First-principles data

The band of the antisymmetric Ir-C stretch of CH bonded to two C and Ir (mixed with the skeletal bend at CH bonded to two C and Ir; rock of CH2 bonded to two C; the higher in wavenumber of 2 such; 2 modes per cell) at the reacting site after the step O-H* + Ir(EtCp)(cod) → O-Ir(cod)* + EtCpH (cod = 1,5-cyclooctadiene) on OH-terminated α-cristobalite SiO2(101) with 4.9 single Si-OH groups per nm² (1.6 nm² supercell) was studied in r2SCAN+rVV10 (remark: the product may have lower forms), where its mean length of the bonds involved in the stretch equals 2.070 Å, its bond-parallel Cartesian force constant k_∥ between the two bonded atoms equals 9.8 eV/Å² and its weight of the assigned motion in the band equals 38 %.